Simulation summary

compound & system & functional & remark & ΔΔE_ads vs. clean surface (positive = weaker binding) [eV] \\
\hline
CHOH adsorbed on Mo(110) precovered with 6.2 O per nm² & 1.12 nm² cell & r2SCAN+rVV10//rev-vdW-DF2 & the same calculation in rev-vdW-DF2 missed its lab check on clean surfaces; an adsorbed state may be short-lived & 0.22 \\
CH$_{3}$OH(ads) on Rh(111) with an initial acetylacetonate coverage of 1.9 per nm² & 1.57 nm² cell, acac: acetylacetonate & RPBE//rev-vdW-DF2 & the same calculation in rev-vdW-DF2 missed its lab check on clean surfaces; the clean surface's cell may differ in width & -0.02 \\
BCl$_{2}$(ads) on B-precovered Ru(0001) with an B areal density of 23.6 × 10^14 cm⁻² & 1.02 nm² cell & rev-vdW-DF2 & this method missed its lab check on clean surfaces; an adsorbed state may be short-lived; the layer has a lower arrangement that the search missed; the search may have missed a lower arrangement of the layer & 0.23 \\
Ni(Me-amd)2 adsorbed on Al/Ni-terminated NiAl(110) precovered with 4.9 CN per nm² & 1.64 nm² cell, Me-amd: N,N'-dimethylacetamidinate & optB88-vdW//rev-vdW-DF2 & the same calculation in rev-vdW-DF2 missed its lab check on clean surfaces; it binds differently on the clean surface & 0.13 \\
OH on the methylcyclopentadienyl-modified Ir(111) slab (initial MeCp surface density 1.9 per nm²) & 1.61 nm² cell & rev-vdW-DF2 & this method missed its lab check on clean surfaces; the clean surface's cell may differ in width & -0.09 \\